Calculated properties

formula, symmetry, case, method, remark, result
amorphous SiO2 with 4.1 OH per nm², -, "reaction Mo(CO)6 → Mo(CO)5* + CO at a full inhibitor layer of butanoic acid (bound by nPrCOOH + OH* → C4H7O2* + H2O; 3.4 per nm²), 1.45 nm² cell, gas at 10 Pa", transition-state theory on ωB97M-V//r2SCAN+rVV10, not checked against measurements; one patch of a glass that a learned potential made; the slab has a lower form; with estimated vibrations, "log₁₀ of the net reaction rate per surface site (s⁻¹) at 150 °C, side reactions ignored -9.9; log₁₀ of the net reaction rate per surface site (s⁻¹) at 250 °C, side reactions ignored -8.1; log₁₀ of the net reaction rate per surface site (s⁻¹) at 350 °C, side reactions ignored -6.9"
diamond cubic silicon, Fd-3m, "Zn_i center, charge +1, spin 1/2, about Td symmetry, nucleus: Si with 4 Si at 2.35 to 2.36 Å, 9.73 Å from the atom with the most spin, mean of 12 alike", PBEsol on HSE06 geometries, probably depends on the cell's size; the isotropic part lacks core polarization, ²⁹Si isotropic hyperfine coupling constant -2.90 MHz; axial component b of the ²⁹Si hyperfine tensor (A∥ = a + 2b) -0.30 MHz
gaseous TiOF2, -, name: difluorooxotitanium, B2GP-PLYP-D3(BJ)//ωB97X-D3(BJ), not checked against measurements, vertical ionization potential 12.79 eV; adiabatic ionization energy 11.82 eV; electron affinity at the fixed neutral geometry 1.39 eV; adiabatic electron affinity (EA_a) 1.69 eV; E(neutral) − E(anion) at the anion's equilibrium geometry 1.88 eV
NiH(tmeda)Cl + BH2Cl product channel of the gas-phase Ni(tmeda)Cl2 + BH3 reaction, -, tmeda: tetramethylethylenediamine, r2SCAN-D4//ωB97X-D3(BJ), not checked against measurements; a ground state's spin is unsure, enthalpy change of the reaction at 298 K 64.2 kJ/mol
the reaction Al(CH3CH(CH2)CH3)3* → Al(CH3CH(CH2)CH3)2* + CH3CH(CH2)CH3* on Al-terminated Al3Ti(110), -, -, optB88-vdW//rev-vdW-DF2, this method puts whole depositions too far uphill, reaction energy with each species adsorbed separately -0.33 eV
one O atom on free-standing monolayer 1H-MoS2 with O in place of one S of the upper face, -, where it lands from above, r2SCAN+rVV10, -, height above the sheet's mid-plane 2.91 Å; atoms-in-molecules (Bader) charge of the oxygen atom -1.16 e; magnetic moment in the PAW sphere of O 0.00 μB; distance from the guest O to the nearest S atom in the sheet 1.47 Å; max. atomic displacement (sheet) 0.11 Å; net spin magnetisation 0.00 μB
"wurtzite GaN alloyed with Zn and Si at 16.7% and 16.7% of the cation sites, respectively", -, "(0001) film, +2% epitaxial strain, one Ga32Zn8Si8N48 SQS supercell, single-domain state", PBEsol, the same calculation in r2SCAN+rVV10 missed its lab check, "piezoelectric modulus d33,f of a laterally clamped film along the surface normal 2.93 pm/V"
"a-InGaZnO4 (low density, 4.75 g/cc)", -, "In atom (bonded to 4 O and 1 H; to 5 O without the defect; 2.15 Å from the defect) at an O vacancy holding one H (charge +1; as H on metal; the missing O was bonded to 2 In and 1 Ga; nearest metals Ga at 1.8 Å, In at 2.3 Å, In at 2.7 Å, Zn at 3.2 Å and In at 3.5 Å)", r2SCAN, "such values missed their lab check, which had only other elements; a learned potential made the glass", ¹¹⁵In quadrupole coupling C_Q (eQV_zz/h) 494 MHz; EFG asymmetry parameter η 0.84
reaction Si2* → 2 Si* on Si-terminated tetragonal MoSi2(112), -, -, RPBE//rev-vdW-DF2, not checked against measurements; the surface itself rearranges, reaction energy with each species adsorbed separately 0.01 eV
the reaction HI* → H* + I* on Mo(110) precovered with 6.2 I per nm², -, 1.12 nm² cell, optB88-vdW//rev-vdW-DF2, the same calculation in rev-vdW-DF2 missed its lab check on clean surfaces' barriers, Ea from the adsorbed reactant 0.11 eV; reverse reaction barrier with respect to separately adsorbed products 2.22 eV
gas-phase dissociative electron attachment e⁻ + GaMe3(SMe2) → GaMe2(SMe2) + CH3⁻, -, -, ωB97M-V//ωB97X-D3(BJ), not checked against measurements, 0 K thermochemical limit for the reaction 3.25 eV
dangling bond of N3≡Ga• type near the SiO2 interface with both polar faces of GaN, -, "0.6 Å deep in GaN, interface 1, Ga-face (0001) GaN/SiO2", TASK, one site in one model; the same calculation in HSE06 failed its lab check on Si and SiC, "Hubbard U of the defect level, U_eff, with q = 0 as the middle charge state 0.92 eV"